Computed values

When a neutral titanium vacancy (site 2 of 2) in PtTi3Se6 [R-3] (30-atom simulation cell, with respect to the elemental phases) is calculated with PET-OMat-S (machine-learned potential), the formation energy E_f is 3.19 eV.

We ran rVV10 on a neutral tin vacancy in SnCdS2 [P4/mmm] (32-atom simulation cell, with respect to the elemental phases) and found that its formation energy E_f is 1.10 eV.

When a neutral gold vacancy (next to 4 Al, 6 Au, 3 Mg and 1 Sc) in Al2Au4ScMg [R-3m] (32-atom simulation cell, with respect to the elemental phases) is calculated with hybrid DFT (HSE06) (remark: doubtful: it includes the strain energy of another functional's geometry), the formation energy E_f is 0.89 eV.

When neutral carbon in an interstitial position in Au3Ni [P4/mmm] (32-atom simulation cell, Au-rich chemical potentials) is calculated with DFT-LDA (remark: doubtful: it includes the strain energy of another functional's geometry), the formation energy E_f is 0.77 eV.

We ran DFT (PBEsol) on a neutral gallium vacancy (8-fold site) in Ga4Mg6Ba [P-6m2] (33-atom simulation cell, with respect to the elemental phases) and found that its formation energy E_f is 1.12 eV.

We ran DFT (PBEsol) on a neutral platinum-on-nickel antisite in NiPtCoSi3 [R3m] (24-atom simulation cell, with respect to the elemental phases) and found that its formation energy E_f is 0.07 eV.

We ran DFT (r2SCAN) on a neutral palladium-on-indium antisite in In2PdRh [P4/mmm] (32-atom simulation cell, with respect to the elemental phases) and found that its formation energy E_f is 0.28 eV.

When neutral hydrogen in an interstitial position in Mo6NbTi [Amm2] (32-atom simulation cell, with respect to the elemental phases) is calculated with r²SCAN+SOC (remark: doubtful: it includes the strain energy of another functional's geometry), the formation energy E_f is 0.05 eV.

We ran DFT (r2SCAN) on a neutral O vacancy in CaTeO4 [I41/a] (24-atom cell, from the pure elements) and found that its formation energy E_f is 1.32 eV.

We ran hybrid DFT (HSE06) on neutral lithium in an interstitial position in ordered Mg0.5Cd0.25Hg0.25Te [Amm2] (32-atom simulation cell, with respect to the elemental phases) (remark: doubtful: it includes the strain energy of another functional's geometry) and found that its formation energy E_f is -0.01 eV.

We ran MACE-MPA-0 (machine-learned potential) on a neutral cadmium vacancy (site 1 of 2) in ordered Mg0.4Cd0.6S [Imm2] (30-atom simulation cell, with respect to the elemental phases) and found that its formation energy E_f is 3.07 eV.

We ran mBEEF on a neutral sulfur-on-selenium antisite (site 2 of 3) in ordered Hf0.75Zr0.25S1.25Se0.75 [P3m1] (36-atom simulation cell, with respect to the elemental phases) (remark: doubtful: it includes the strain energy of another functional's geometry) and found that its formation energy E_f is -0.52 eV.

When a neutral tellurium vacancy (site 1 of 4) in ordered ZnSe0.5Te0.5 [R3m] (48-atom simulation cell, with respect to the elemental phases) is calculated with r²SCAN+SOC (remark: doubtful: it includes the strain energy of another functional's geometry), the formation energy E_f is 3.38 eV.

When a neutral gallium-on-zinc antisite in GaZnBa [Pnma] (24-atom simulation cell, with respect to the elemental phases) is calculated with DFT (r2SCAN), the formation energy E_f is -0.59 eV.

When a neutral cobalt-on-lanthanum antisite in Sn2Al3CoLa3 [P31m] (27-atom simulation cell, with respect to the elemental phases) is calculated with hybrid DFT (HSE06) (remark: doubtful: it includes the strain energy of another functional's geometry), the formation energy E_f is 1.58 eV.

We ran r²SCAN+rVV10 on a neutral As-on-Al antisite (site 2 of 2) in InAl2BAs4 [R3m] (32-atom cell, from the pure elements) (remark: doubtful) and found that its formation energy E_f is 2.59 eV.